Computed values

[ωB97X-D3(BJ)] IrF6 + BCl3 → IrClF5 + BCl2F ligand-exchange transition state in the gas phase, quartet path, step 1 of 2: r(Ir–F) of the scissile bond = 2.13 Å, Mayer bond index of the Ir-F bond that the reaction cleaves = 0.24, r(B–Cl) of the scissile bond = 2.44 Å, Mayer bond index of the B-Cl bond that the reaction cleaves = 0.35, distance between the Ir and Cl atoms that become bonded in the reaction = 3.53 Å, Mayer bond order (MBO) of the Ir–Cl bond created during the reaction = 0.03
[ωB97X-D3(BJ)] post-reaction complex of the gas-phase protolysis IrF6 + HI → IrF5I + HF, on the quartet potential energy surface: r(Ir–F) of the scissile bond = 3.47 Å, Mayer bond index of the Ir-F bond that the reaction cleaves = 0.03, r(H–I) of the scissile bond = 2.87 Å, Mayer bond index of the H-I bond that the reaction cleaves = 0.00, distance between the Ir and I atoms that become bonded in the reaction = 2.62 Å, Mayer bond order (MBO) of the Ir–I bond created during the reaction = 0.73
[ωB97X-D3(BJ)] gaseous IrFCl2⁺, doublet, cation of: dichlorofluoroiridium (remark: a ground state's spin is unsure): interatomic distance d(Ir-F) = 1.772 Å, min. Ir-Cl distance (centre to ligand) = 2.086 Å, longest Ir–Cl distance from the central atom to a ligand = 2.112 Å, angle subtended at Ir by two Cl atoms = 109 deg, minimum Cl-Ir-F angle = 118 deg, θ_max(Cl–Ir–F) = 133 deg
[ωB97X-D3(BJ)] intermediate minimum on the potential energy surface for the gas-phase ligand exchange IrF6 + Al(C2H5)3 → Ir(C2H5)F5 + Al(C2H5)2F, quartet, whose only reacting bonds are the old Ir-F and the new Al-F: r(Ir–F) of the scissile bond = 2.13 Å, Mayer bond index of the Ir-F bond that the reaction cleaves = 0.28, r(Al–C) of the scissile bond = 2.60 Å, Mayer bond index of the Al-C bond that the reaction cleaves = 0.34, distance between the Ir and C atoms that become bonded in the reaction = 4.33 Å, Mayer bond order (MBO) of the Ir–C bond created during the reaction = 0.00
[ωB97X-D3(BJ)] product complex for the gas-phase ligand-exchange reaction IrF6 + Al(CH3)2Cl → IrClF5 + Al(CH3)2F, on the quartet potential energy surface: r(Ir–F) of the scissile bond = 3.87 Å, Mayer bond index of the Ir-F bond that the reaction cleaves = 0.00, r(Al–Cl) of the scissile bond = 3.69 Å, Mayer bond index of the Al-Cl bond that the reaction cleaves = 0.00, distance between the Ir and Cl atoms that become bonded in the reaction = 2.18 Å, Mayer bond order (MBO) of the Ir–Cl bond created during the reaction = 1.22
[ωB97X-D3(BJ)] the transition state of the gas-phase protolysis IrF6 + N2H4 → Ir(NH2NH)F5 + HF, doublet path, step 1 of 2 (remark: spin-contaminated): r(Ir–F) of the scissile bond = 2.19 Å, Mayer bond index of the Ir-F bond that the reaction cleaves = 0.30, r(H–N) of the scissile bond = 1.53 Å, Mayer bond index of the H-N bond that the reaction cleaves = 0.18, distance between the Ir and N atoms that become bonded in the reaction = 2.82 Å, Mayer bond order (MBO) of the Ir–N bond created during the reaction = 0.46
[ωB97X-D3(BJ)] IrF6 + SiH2I2 → IrF5I + SiH2FI ligand-exchange transition state in the gas phase, quartet path, step 2 of 2: r(Ir–F) of the scissile bond = 2.51 Å, Mayer bond index of the Ir-F bond that the reaction cleaves = 0.11, r(Si–I) of the scissile bond = 4.72 Å, Mayer bond index of the Si-I bond that the reaction cleaves = 0.00, distance between the Ir and I atoms that become bonded in the reaction = 3.34 Å, Mayer bond order (MBO) of the Ir–I bond created during the reaction = 0.24
[ωB97X-D3(BJ)] product complex for the gas-phase ligand-exchange reaction IrF6 + AlH(CH3)2 → IrHF5 + Al(CH3)2F, on the quartet potential energy surface: r(Ir–F) of the scissile bond = 3.97 Å, Mayer bond index of the Ir-F bond that the reaction cleaves = 0.00, r(Al–H) of the scissile bond = 4.32 Å, Mayer bond index of the Al-H bond that the reaction cleaves = 0.00, distance between the Ir and H atoms that become bonded in the reaction = 1.54 Å, Mayer bond order (MBO) of the Ir–H bond created during the reaction = 0.94
[ωB97X-D3(BJ)] the product complex of the gas-phase ligand exchange IrF6 + SiCl4 → IrClF5 + SiCl3F, quartet: r(Ir–F) of the scissile bond = 4.21 Å, Mayer bond index of the Ir-F bond that the reaction cleaves = 0.00, r(Si–Cl) of the scissile bond = 4.20 Å, Mayer bond index of the Si-Cl bond that the reaction cleaves = 0.00, distance between the Ir and Cl atoms that become bonded in the reaction = 2.19 Å, Mayer bond order (MBO) of the Ir–Cl bond created during the reaction = 1.19
[ωB97X-D3(BJ)] the gas-phase ligand exchange IrF6 + SiH3N(CH3)2 → Ir(N(CH3)2)F5 + SiH3F: length of the reacting Ir–F bond in the first reactant = 1.83 Å, Mayer bond order of the reacting Ir-F bond in the first reactant = 0.96, first reactant's Hirshfeld charge on iridium = 0.87 e, Si–N bond length (reacting bond, second reactant) = 1.72 Å, Mayer bond order of the reacting Si-N bond in the second reactant = 1.11, q_Hirshfeld(Si) in reactant 2 = 0.34 e
[ωB97X-D3(BJ)] transition state of the gas-phase ligand exchange IrF6 + SiH3N(CH3)2 → Ir(N(CH3)2)F5 + SiH3F, doublet pathway: bond-breaking Ir···F distance = 2.09 Å, Mayer bond order of the breaking Ir–F bond = 0.41, bond-breaking Si···N distance = 1.99 Å, Mayer bond order of the breaking Si–N bond = 0.62, forming Ir–N bond length = 2.13 Å, Mayer bond order of the incipient Ir···N bond = 0.73
[ωB97X-D3(BJ)] transition state for the protolysis reaction IrF6 + HN(CH3)2 → Ir(N(CH3)2)F5 + HF in the gas phase, doublet pathway (remark: spin-contaminated): bond-breaking Ir···F distance = 2.49 Å, Mayer bond order of the breaking Ir–F bond = 0.21, bond-breaking H···N distance = 1.56 Å, Mayer bond order of the breaking H–N bond = 0.13, forming Ir–N bond length = 2.59 Å, Mayer bond order of the incipient Ir···N bond = 0.24
[ωB97X-D3(BJ)] the transition state of the gas-phase protolysis IrF6 + CH3OH → Ir(CH3O)F5 + HF, quartet path: bond-breaking Ir···F distance = 2.50 Å, Mayer bond order of the breaking Ir–F bond = 0.18, bond-breaking H···O distance = 1.81 Å, Mayer bond order of the breaking H–O bond = 0.04, forming Ir–O bond length = 2.64 Å, Mayer bond order of the incipient Ir···O bond = 0.13
[ωB97X-D3(BJ)] the transition state of the gas-phase protolysis IrF6 + HI → IrF5I + HF, quartet path, step 2 of 2: r(Ir–F) of the scissile bond = 2.49 Å, Mayer bond index of the Ir-F bond that the reaction cleaves = 0.19, r(H–I) of the scissile bond = 4.03 Å, Mayer bond index of the H-I bond that the reaction cleaves = 0.00, distance between the Ir and I atoms that become bonded in the reaction = 3.34 Å, Mayer bond order (MBO) of the Ir–I bond created during the reaction = 0.23
[ωB97X-D3(BJ)] IrF6 + Al(CH3)3 → Ir(CH3)F5 + Al(CH3)2F (gas-phase ligand exchange): length of the reacting Ir–F bond in the first reactant = 1.83 Å, Mayer bond order of the reacting Ir-F bond in the first reactant = 0.96, first reactant's Hirshfeld charge on iridium = 0.87 e, Al–C bond length (reacting bond, second reactant) = 1.96 Å, Mayer bond order of the reacting Al-C bond in the second reactant = 1.05, q_Hirshfeld(Al) in reactant 2 = 0.59 e
[ωB97X-D3(BJ)] gaseous IrF(CO)2⁻, doublet, anion of: dicarbonylfluoroiridium: interatomic distance d(Ir-F) = 2.010 Å, min. Ir-C distance (centre to ligand) = 1.811 Å, longest Ir–C distance from the central atom to a ligand = 1.830 Å, angle subtended at Ir by two C atoms = 93 deg, minimum C-Ir-F angle = 115 deg, θ_max(C–Ir–F) = 152 deg